## orthorhombic ordered Sr0.5Ca0.5HfO3 (Pmc21, orthorhombic)
r2SCAN + SOC results
valence spin splitting: 14 meV
valence spin splitting coefficient α: 0.23 eV Å
conduction split off energy: 0.24 eV
conduction spin splitting: 0.00 meV
conduction spin splitting coefficient α: 0.11 eV Å

## monoclinic CdAg2P2S6 (C2/c, monoclinic)
r2SCAN+rVV10 results
elastic constant (C44): 5.7 GPa
elastic constant (C55): 8.2 GPa
elastic constant (C66): 27.1 GPa
elastic constant (C15): -0.8 GPa
elastic constant (C25): -0.4 GPa
elastic constant (C35): 1.5 GPa

## hexagonal VNdGe3 (P63/mmc, hexagonal)
r²SCAN results
volume: 19.2 Å³/atom

## triclinic ordered Zr0.5Ti0.5O2 (P1, triclinic)
r²SCAN results
mean Bader basin volume (Zr): 10.0 Å³
mean Bader basin volume (Ti): 7.0 Å³
mean Bader basin volume (O): 12.2 Å³

## tetragonal Ni2EuSiP (I4mm, tetragonal)
r²SCAN results
quadrupole coupling size (Ni): 4.19 MHz
highest NQR line (Ni): 2.09 MHz
field gradient Vzz (Si): 3.67 ×10²¹ V/m²
field gradient's asymmetry (Si): 0.01
field gradient Vzz (P): 5.09 ×10²¹ V/m²
field gradient's asymmetry (P): 0.01

## monoclinic ZnAu2Sr2 (C2/m, monoclinic)
r²SCAN results
permittivity at 633 nm (ε1): -8.2
permittivity at 633 nm (ε2): 11

## triclinic C13H15Cl4N3O2Sn (P-1, triclinic)
r2SCAN+rVV10 results
mean Bader charge (N): -1.35 e
mean Bader charge (H): 0.13 e
mean Bader charge (Sn): 2.25 e
mean Bader charge (C): 0.38 e
mean Bader charge (O): -1.24 e
mean Bader charge (Cl): -0.63 e

## cubic In4BaF12 (Im-3m, cubic)
r²SCAN results
nearest neighbours (In–F): 2.17 Å
nearest neighbours (Ba–F): 2.84 Å

## orthorhombic MnLaKTe3 (Cmcm, orthorhombic)
r2SCAN+rVV10 shifted to the HSE06 gap results
refractive index at long wavelengths: 2.49
electronic permittivity: 6.21
refractive index at 589 nm: 2.79
birefringence at long wavelengths: 0.172
birefringence at 589 nm: 0.306
onset of direct absorption at 1 per μm: 2.56 eV

## orthorhombic Ga4Ag5 (Immm, orthorhombic)
r²SCAN results
resistivity times mean free path along worst axis: 14.9 ×10⁻¹⁶ Ω m²

## tetragonal GaCoY2C (P4/mmm, tetragonal)
r²SCAN results
interband ε2 (3 eV): 11
interband ε2 (5 eV): 5.2

## cubic InAg4Sr (F-43m, cubic)
r²SCAN results
electrons per atom (filled shells, Ag 4d): 9.9
band centre from the Fermi level (filled shells, Ag 4d): -4.82 eV
electrons per atom (filled shells, In 5s): 1.6
band centre from the Fermi level (filled shells, In 5s): -5.20 eV
electrons per atom (filled shells, In 5p): 2.8
band centre from the Fermi level (filled shells, In 5p): -1.92 eV